Simulation summary

Crystal & Symmetry & Case & Functional & Remark & Vacuum work function [eV] & lab value \\
\hline
cubic Pt3O4 & Pm-3n & (111) slab, 4.8 Å thick & SOGGA & - & 5.35 & - \\
tetragonal WPt8 & I4/mmm & (001) slab, 7.8 Å thick & DFT (r2SCAN) & - & 5.49 & - \\
tetragonal Ba2Au & I4/mcm & (100) slab, 7.8 Å thick & HSEsol & - & 2.38 & - \\
Hg2NbF6 & P-31m & (10-10) surface, 4.3 Å film & hybrid DFT (HSE06) & - & 6.00 & - \\
TiSSe & - & two-dimensional structure & BLYP & doubtful & 5.15 & - \\
HfTi2Se & - & thin (110)-oriented layer, around 10 Å in thickness, indices relative to the ordered structure's axes, outermost Ti exchanged for Mo & mTASK & - & 2.77 & - \\
orthorhombic CaPd2Sb & Pnma & (001) slab, 9.1 Å thick & DFT (r2SCAN) & - & 3.94 & - \\
monoclinic Zr2TiMoSe8 & C2/m & two-dimensional structure, 2 layers thick & DFT (LDA) & - & 5.49 & - \\
HfZr2C3 & - & (10-10) film, about 11 Å thick ({211} on the underlying cubic axes) & DFT-PBEsol & - & 3.61 & - \\
ScOI & - & N_{O} (site 2 of 2) in a sheet, 1 out of 8 & DFT (LDA) & doubtful & 6.25 & - \\
orthorhombic NiIn2 & Fddd & (100) slab, 7.9 Å thick & DFT-PBEsol & - & 4.11 & - \\
cubic MgGa12 & Im-3 & (001) slab, 7.7 Å thick & hybrid DFT (HSE06) & - & 4.00 & - \\
monoclinic La4CSe3 & P2/c & (010) slab, 8.4 Å thick & MS-PBEl & - & 2.50 & - \\
ScAlGe & C2/m & (100) surface, 12.3 Å film & DFT (r2SCAN) & - & 3.51 & - \\
tetragonal RhPdZnAl & P4mm & (110) slab, 6.4 Å thick & BLYP & - & 4.16 & - \\
tetragonal MnCo3 & I4/mmm & (100) slab, 6.9 Å thick & HSEsol & doubtful & 4.15 & - \\
monoclinic RuO2 & C2/m & (001) slab, 10.8 Å thick & HSE03 & - & 5.83 & RuO2 (tetragonal, P42/mnm): work function 5.2 eV \\
TlSe-type InGaSe2 & - & (100) slab, 12.2 Å thick & TM & - & 5.02 & - \\
tetragonal Ti4AuIn3 & P4/mmm & (110) slab, 6.2 Å thick & DFT-PBEsol & - & 4.18 & - \\
Hf2RuAu6 & C2/m & (001) surface, 12.4 Å film & hybrid DFT (HSE06) & - & 4.50 & - \\
tetragonal V4CrMn & P4/mmm & (110) slab, 8.1 Å thick & DFT-PBEsol & - & 4.76 & - \\
In2Sb4Se4Te5 & - & Ge substituting for Sb (site 3 of 4) in a sheet, 12.5% Ge & DFT (r2SCAN) & doubtful & 5.38 & - \\
tetragonal Pd7BiTe2 & I4/mmm & (100) slab, 6.5 Å thick & DFT-PBEsol & - & 4.48 & - \\
tetragonal Ru2CoAl3 & P4/nmm & (100) slab, 6.2 Å thick & hybrid DFT (HSE06) & doubtful & 4.86 & - \\
tetragonal RuPt5 & P4/mmm & (110) slab, 7.7 Å thick & r2SCAN+D3(BJ) & - & 5.58 & - \\
WPtCu & P4/nmm & (100) surface, 6.9 Å film & DFT-PBEsol & - & 4.76 & - \\
tetragonal SrMnNiGe2 & I-4m2 & (100) slab, 8.3 Å thick & DFT-PBEsol & - & 3.82 & - \\
tetragonal NbMoN & P4/nmm & (100) slab, 9.2 Å thick & DFT-PBEsol & - & 3.90 & - \\
VCoSi & P63mc & (11-20) surface, 7.7 Å film & optB88-vdW & - & 4.69 & - \\
hexagonal Y6AlSb2 & P-62m & (10-10) slab, 21.2 Å thick & HSEsol & - & 3.09 & - \\
Cs2HgBr & Cmcm & (001) surface, 10.3 Å film & DFT (r2SCAN) & - & 1.70 & - \\
tetragonal Ag9Cu & P4/m & (110) slab, 18.0 Å thick & hybrid DFT (HSE06) & - & 3.92 & - \\